First-principles data

r2SCAN predicts that Hf solute atom at an Sc lattice site, coherent TB on (111), in Al3Sc (Pm-3m) (remark: not checked against measurements; the reference site may not be converged) has an E_seg at the site nearest the fault plane, negative for binding of 0.068 eV, a minimum segregation energy among sites near the fault, negative if attractive of 0.048 eV and a change in fault energy per 1% of sites, estimated for a dilute random solid solution of 1.1 mJ/m². r2SCAN+rVV10 predicts that the CdSnO3 defect pyrochlore (stress-free, space group Fd-3m) (remark: not checked against measurements; the defect-pyrochlore cell's phonons weren't tested) has a length of the shortest cell axis of 10.277 angstrom, a second-longest lattice constant of 10.277 angstrom, a max(a, b, c) of 10.277 angstrom, a volume per f.u. of 67.83 Å^3 and a max. displacement from ideal site of 0.28 angstrom. r2SCAN+rVV10 gives SiH4 adsorbed on bare Rh(111) (coverage 1.01 per nm², reacted: split into SiH (on Rh) and 3 × H (on Rh), 3 Si-H bonds opened) a non-local van der Waals contribution to the adsorption energy of -0.34 eV. ωB97X-D3(BJ) gives the reactant complex of the gas-phase abstraction Ru(dmbd)(CO)3 + CH3 → Ru(CH3C(CH2)C(CH2)CH2)(CO)3 + CH4 (doublet; dmbd: 2,3-dimethylbutadiene) a C-H bond length (bond that breaks during the reaction) of 1.10 angstrom, a Mayer bond index of the C-H bond that the reaction cleaves of 0.95, a separation of the carbon and hydrogen atoms between which the reaction forms a bond of 2.84 angstrom and a Mayer bond order for the carbon–hydrogen bond established in the course of the reaction of 0.00. HSE06 ΔSCF on r2SCAN+rVV10 geometries predicts that a C atom (bonded to 2 H, O and C; one of 3 alike) of gaseous triethoxoantimony (Sb(OEt)3) (isolated, in vacuum) (remark: its lab check passed, but lacked some of these elements) has a C 1s ionization potential (IP, relative to vacuum, aligned to one experimental line) of 291.81 eV and a carbon 1s core-electron binding energy shift (ΔCEBE) from C bonded to 4 H in gaseous CH4 of 0.97 eV. r2SCAN with HSE06 band edges predicts that Ti replacing Si in 3C-SiC (F-43m) (best-case growth conditions for incorporation, μ_Ti = -1.97 eV and μ_Si = -0.59 eV with the elemental standard states as zero) (remark: not checked against measurements) has a defect formation energy at the valence band maximum (q = 0) of 2.40 eV and a formation energy (EF = Eg/2) of 2.40 eV. ωB97M(2)//PBE0-D3(BJ) gives the gas-phase reaction Cu(hfac)2(AsH3) → Cu(hfac)2 + AsH3 (hfac: hexafluoroacetylacetonato) (remark: this method missed its lab check) a BDE_298 of 22.7 kJ mol⁻¹. DD-PBE0 on r2SCAN geometries gives an extra Zn atom in hydrogenated amorphous silicon carbonitride (SiCN:H) with 39% H (Fermi level at mid-gap) (remark: not checked against measurements; the glass is a bond-switching model; no lower charge was tried) a q of the most stable charge state of 0.00 e. HSE06 predicts that Ru on In's site in InAl7N8 (Cm) (an ordered alloy) has a nearest-neighbor Ru-N distance (charge state +2) of 1.87 angstrom, a ruthenium displacement from the lattice site in the +2 charge state of 0.09 angstrom, a nearest-neighbor Ru-N distance (charge state +1) of 1.92 angstrom, a ruthenium displacement from the lattice site in the +1 charge state of 0.10 angstrom, a nearest-neighbor Ru-N distance (charge state 0) of 1.99 angstrom and a ruthenium displacement from the lattice site in the 0 charge state of 0.16 angstrom. B3LYP-D4/C-PCM gives the third transition state in the aqueous cleavage of the Ge-Ge bond of GeF3-GeH3 (a cluster model of germanium) by F⁻ (3 further explicit waters, etchant at 1 mol/L, associative path; at this point: Ge-Ge breaks and H transfer) a Ge-Ge bond distance (bond to the leaving group) of 3.685 angstrom and an imaginary-mode frequency νi (magnitude) of 64 cm⁻¹. scalar-relativistic PBE0 gives a free pair of neutral tin and iodine atoms (classical trajectories on the repulsive branch of the lowest potential curve found, at the stated c.m. energy) (remark: not checked against measurements) a diffusion cross-section Q⁽¹⁾ at E = 100 eV of 5.82 Å², a diffusion cross-section Q⁽¹⁾ at E = 300 eV of 3.72 Å², a diffusion cross-section Q⁽¹⁾ at E = 1000 eV of 2.12 Å² and a diffusion cross-section Q⁽¹⁾ at E = 3000 eV of 1.13 Å². HSE06 on r2SCAN geometries gives a Zn atom (with a share of the trapped electrons; neighbours O at 1.90 and 1.94 Å; nearest metal In at 2.61 Å; 2.83 Å from the defect) at an O vacancy holding one H (charge -1; as H on metal; the missing O was bonded to 1 Ga and 2 Zn; nearest metals Ga at 1.6 Å, Zn at 2.4 Å, Zn at 2.8 Å, Zn at 3.3 Å and Ga at 3.3 Å) in amorphous InGaZnO4 of low density (5.53 g/cm³) (remark: such values missed their lab check; a learned potential made the glass; metals trap two of the electrons, and in HSE06 such forms are almost never as stable as charge +1) a ⁶⁷Zn quadrupole coupling constant (C_Q) of 45.6 MHz and a quadrupolar asymmetry parameter ηQ of 0.40. transition-state theory on r2SCAN+rVV10 gives MoCl5 adsorbed on a full inhibitor layer of 2,2,6,6-tetramethyl-3,5-heptanedione (enol) (bound by Hthd → C11H19O2* + ½ H2; 1.3 per nm²), less one molecule per cell, on bare Mo(110) (1.54 nm² cell) (remark: not checked against measurements; with estimated vibrations) an Arrhenius parameter Ea of molecular desorption at 400 °C of 7.13 eV, a lg(A/s⁻¹) for desorption of the undissociated molecule, T = 400 °C of 18.1, a log10[k_des,mol (s⁻¹)] at 250 °C of -50.7, a log10[k_des,mol (s⁻¹)] at 400 °C of -35.3 and a log10[k_des,mol (s⁻¹)] at 550 °C of -25.6. LAK gives Bi5Cu4S10 (C2/m) (r²SCAN geometry, b < c < a setting) a ⟨vF⟩ of 2.32 ×10⁵ m/s. r2SCAN gives Si-terminated fluorite NiSi2(111) with one adsorbed Si atom per cell (terminated with the top layer 0.78 Å above the next ((Ni)) layer, surface cell area 151 Å²) a mean length of the Ni–Si bonds joining the added atoms to the substrate of 2.45 angstrom and an average adsorbate–substrate Si–Si bond length of 2.48 angstrom. LAK on r2SCAN geometries predicts that an O atom (bonded to 2 In, 1 Ga and 1 Zn; 3.60 Å from the defect) at an O vacancy (charge 0; the missing O was bonded to 1 In, 1 Ga and 2 Zn; nearest metals Ga at 1.8 Å, Zn at 1.9 Å, Zn at 2.4 Å, In at 2.5 Å and In at 3.4 Å) in amorphous InGaZnO_x (In/Ga/Zn molar ratio 3/1/2) (remark: such values missed their lab check; a learned potential made the glass) has a ¹⁷O NMR quadrupolar coupling parameter C_Q of 1.03 MHz. B2GP-PLYP-D3(BJ)//ωB97X-D3(BJ) gives the gas-phase dissociative electron attachment e⁻ + InCl3(NHMe2) → InCl3⁻ + HNMe2 (remark: not checked against measurements) a 0 K thermochemical threshold energy of -0.85 eV. rev-vdW-DF2//r2SCAN+rVV10 predicts that the reaction RuCp2 → Ru(C5H5)* + C5H5* (dissociative adsorption) on clean Cu(111) (A = 0.88 nm² per surface cell) (remark: not checked against measurements) has a reactant adsorption energy (negative if bound) of -0.57 eV, an overall reaction energy, from the separated reactants to the product of 0.43 eV and a reaction energy for the lowest-energy site found, from separated reactants to product of -0.13 eV. ωB97M-V//ωB97X-D3(BJ) gives the gas-phase dissociative electron attachment e⁻ + TiCl(OMe)2 → Ti(OMe)2⁻ + Cl (remark: not checked against measurements) a 0 K thermochemical threshold energy of 4.32 eV. r2SCAN predicts that a V_O–NH complex near the a-SiO2/a-InGaZnO4 interface (model 2) (a-SiO2 side of interface 1, d = 5.7 Å) (remark: one site in one model; not checked against measurements) has a passivation energy E_pass with N2 and H2 molecules as atom reservoirs, negative for exothermic, at mid-gap EF of amorphous InGaZnO4 of -2.48 eV and a passivation reaction energy ΔE (reactant NH3, product H2, negative if exothermic), EF at amorphous InGaZnO4 midgap of -1.49 eV. r2SCAN+rVV10 gives AlN (wurtzite), Ca content 4.17% and Si content 4.17% of cation sites (stress-free, Al44Ca2Si2N48 SQS supercell, one configuration, monodomain) (remark: not checked against measurements) an e33 of 1.49 C m⁻², an e31 of -0.58 C m⁻², an e15 of -0.34 C m⁻² and an effective piezoelectric stress coefficient e31,f of a clamped film of -1.03 C m⁻². PBEsol + Boltzmann transport with a constant mean free path predicts that Cu3AsS4 (P-43m) (DFT-r2SCAN optimised crystal structure) (remark: not checked against measurements) has an orbital magnetoresistance with the field perpendicular to the current (three-axis average, field × mean free path = 100 T nm) of 1.6 %, an orbital magnetoresistance with the field perpendicular to the current (three-axis average, field × mean free path = 1000 T nm) of 52 %, an orbital Δρ∥/ρ0 averaged over three axes at Bℓ = 100 T·nm of 1.6 % and an orbital Δρ∥/ρ0 averaged over three axes at Bℓ = 1000 T·nm of 30 %. ωB97X-D3(BJ) predicts that gaseous GaCl(NMe3) (name: chloro(trimethylamine)gallium) has a zero-point energy of 3.371 eV. PBEsol gives the rutile polymorph of TiO2 ((110) film clamped to the lattice of RuO2, space group Cmm2, the ideal rutile cell's axes a ≤ b, single domain at 0 K and fixed strain) (remark: the same calculation in r2SCAN+rVV10 missed its lab check; the cell is polar, so this may be a frozen ferroelectric's response; undoped rutile TiO2 comes out much too soft) an out-of-plane dielectric constant between fields of ±1 MV/cm of 147, a change in out-of-plane polarization from 0 to 1 MV/cm of 12.91 μC/cm² and an electrostatic energy density stored at 1 MV/cm along the film normal of 6.46 J/cm³.